Calculations on the recoil ejection of SiCl2 from the surface of reconstructed NH₂- and NH-terminated amorphous Si₃N₄ surface with 6.9 HCl/nm² added (kick along the outward normal to the group SiCl2 as a whole, which has 2 Si-N bonds to the surface and whose Si lies 4.09 Å below the highest atom, 1.16 nm² cell at 0 K, one trajectory after a recoil of 28.07 eV, the departing fragment being the kicked atoms with any ligands that hung on them, less any that have broken away) with r²SCAN molecular dynamics (remark: a learned potential made the glass) yield a kinetic energy of the departing fragment along the normal (at 61.04 fs) of 11.13 eV, a kinetic energy of the departing fragment along the normal (at 71.54 fs) of 9.85 eV, a kinetic energy of the departing fragment along the normal (at 83.54 fs) of 8.71 eV, a kinetic energy of the departing fragment along the normal (at 104.54 fs) of 3.71 eV and a kinetic energy of the departing fragment along the normal (at 118.04 fs) of 4.14 eV.
Calculations on the recoil ejection of HfF from the surface of reconstructed clean monoclinic HfO₂(001) in which each replaced O then gave way to 2 F, at 0.9 per nm² (kick along the outward normal to the group HfF as a whole with ligands that it shared with its neighbours, which has 6 Hf-O and 1 F-Hf bonds to the surface and whose Hf lies 1.42 Å below the highest atom, 1.06 nm² cell at 0 K, one trajectory after a recoil of 23.85 eV, the departing fragment being the kicked atoms with any ligands that hung on them, less any that have broken away) with r²SCAN molecular dynamics yield a kinetic energy of the departing fragment along the normal (at 10.56 fs) of 21.41 eV, a kinetic energy of the departing fragment along the normal (at 22.54 fs) of 17.74 eV, a kinetic energy of the departing fragment along the normal (at 35.19 fs) of 15.06 eV, a kinetic energy of the departing fragment along the normal (at 48.82 fs) of 12.71 eV, a kinetic energy of the departing fragment along the normal (at 64.29 fs) of 10.09 eV and a kinetic energy of the departing fragment along the normal (at 80.13 fs) of 8.02 eV.
Calculations on the recoil ejection of ZnF from the surface of surface of amorphous InGaZnO₄, initially bare, where 7.7 O per nm² are each replaced by 2 F (kick along the outward normal to the group ZnF as a whole with ligands that it shared with its neighbours, which has 1 Zn-O, 3 Zn-F and 1 F-Ga bonds to the surface and whose Zn lies 1.01 Å below the highest atom, 1.16 nm² cell at 0 K, one trajectory after a recoil of 7.113 eV, the departing fragment being the kicked atoms with any ligands that hung on them, less any that have broken away) with r²SCAN molecular dynamics (remark: may be off, as the trajectory didn't conserve energy well; a learned potential made the glass) yield a kinetic energy of the departing fragment along the normal (at 147.83 fs) of 0.76 eV, a kinetic energy of the departing fragment along the normal (at 188.89 fs) of 0.65 eV and a kinetic energy of the departing fragment along the normal (at 227.89 fs) of 0.86 eV.
With r²SCAN molecular dynamics, we obtain for the recoil ejection of GeCl from the surface of (2×1)-reconstructed germanium (100) surface with one chlorine atom bonded to each dimer atom (kick 25° from the outward normal at a random open azimuth to the group GeCl as a whole, which has 3 Ge-Ge bonds to the surface and whose Ge lies 2.03 Å below the highest atom, 1.28 nm² cell at 0 K, one trajectory after a recoil of 6.356 eV, the departing fragment being the kicked atoms with any ligands that hung on them, less any that have broken away) a kinetic energy of the departing fragment along the normal (at 18.79 fs) of 4.38 eV, a kinetic energy of the departing fragment along the normal (at 36.4 fs) of 3.00 eV, a kinetic energy of the departing fragment along the normal (at 61.09 fs) of 2.01 eV, a kinetic energy of the departing fragment along the normal (at 91.37 fs) of 1.59 eV, a kinetic energy of the departing fragment along the normal (at 122.53 fs) of 1.28 eV and a kinetic energy of the departing fragment along the normal (at 158.26 fs) of 0.93 eV.